Simulation summary

Within DFT (r2SCAN), the (10-12) surface of EuZnSi (space group P63/mmc) (ending in ZnSi over 2 Eu) is found to have a work function of 3.56 eV.
A dilute Zr impurity in La-Ni-Al compound LaNi2Al3 (space group Cmcm) was studied in DFT (r2SCAN) (remark: it replaces La; with a chemical potential of -0.64 eV for the replaced atom), where its heat of solution from its element equals 0.46 eV.
Ge replacing P in Mg3Si6P8 (space group P4_332) (crystallographic site 8c, frac. coords. [0.35, 0.35, 0.35]) was studied in hybrid DFT (HSE06), where its transition level above valence band (+1/0) equals 0.16 eV, its transition level below conduction band (+1/0) equals 2.52 eV, its transition level above valence band (0/-1) equals 0.60 eV and its transition level below conduction band (0/-1) equals 2.09 eV.
Within r2SCAN+rVV10 with HSE06 band edges, Te vacancy in CdZnTe2 (space group I-42d) (in the growth that favours it most) is found to have a formation energy with Fermi level at valence band top (charge +2) of 0.46 eV, a formation energy with Fermi level at valence band top (charge +1) of 1.54 eV, a formation energy with Fermi level at valence band top (charge 0) of 1.79 eV, a formation energy with Fermi level at valence band top (charge -1) of 3.60 eV, a formation energy with Fermi level at valence band top (charge -2) of 5.01 eV and a formation energy with Fermi level at valence band top (charge -3) of 7.60 eV.
Within DFT (r2SCAN), a small electron polaron in chalcopyrite MgGeAs2 (remark: no self-trapped carrier was found) is found to have a trapping energy of 0.00 eV.
The (010) surface of AgGaTeSe (space group Cc) (ending in AgTe over GaSe) was studied in r2SCAN+rVV10, where its surface energy equals 0.42 J/m2.
V on Sb's site in tetradymite-type Sb2Te2Se (space group R-3m) (in the growth that favours it most) was studied in r2SCAN+rVV10 with HSE06 band edges, where its formation energy with Fermi level at valence band top (charge +2) equals 1.28 eV, its formation energy with Fermi level at valence band top (charge +1) equals 0.83 eV, its formation energy with Fermi level at valence band top (charge 0) equals 0.64 eV and its formation energy with Fermi level at valence band top (charge -1) equals 0.71 eV.
F on O's site in Au2O(SeO3)2 (space group Pba2) (site 2a at 0 0 0.69) was studied in r2SCAN+rVV10 with HSE06 band edges (remark: further charges may be stable), where its emission width at 300 K (hole capture at charge 0) equals 0.49 eV.
Within hybrid DFT (HSE06), a (010)-oriented surface of Sr2Co2O5 (strontium cobalt oxide) (space group Cc) (top layer 2 O, then O, from the bulk band edges) is found to have an ionization energy of 6.30 eV.
Within DFT (r2SCAN), the (001) surface of Cd2GeAs4 (space group Pnma) (ending in 2 As over 2 Cd) is found to have a tensile surface stress averaged over directions of 0.3 N/m.
La on Sr's site in SrY2O4 (space group Pnma) (in the growth that favours it most) was studied in r2SCAN with HSE06 band edges (remark: further charges may be stable), where its formation energy with Fermi level in mid gap equals -1.43 eV.
Within hybrid DFT (HSE06), a (210)-oriented surface of LiSbF4 (space group P2_13) (top layer F (out of SbF2), then Sb, F, SbF (out of SbF2) and Li, from the bulk band edges) is found to have an ionization energy of 8.23 eV.